HSE06 hybrid DFT predicts that O vacancy in amorphous Si2N2O (remark: this method missed its lab check in oxides; a learned potential made the glass; only 4 of 12 sites gave a value) has a σ of the vertical level E − EV over sites, q = -2 → -1 of 0.20 eV. HSE06 hybrid DFT predicts that interstitial Au in amorphous HfSiO4 (remark: this method missed its lab check; a learned potential made the glass) has a σ of the vertical level E − EV over sites, q = +2 → +1 of 0.37 eV, a σ of the vertical level E − EV over sites, q = +1 → 0 of 0.10 eV, a σ of the vertical level E − EV over sites, q = 0 → +1 of 0.52 eV, a σ of the vertical level E − EV over sites, q = 0 → -1 of 0.33 eV and a σ of the vertical level E − EV over sites, q = -1 → 0 of 0.26 eV.